Calculations on tetragonal OSeTh (P4/nmm) with RPBE yield a formation energy from the elements of -2.8 eV/atom.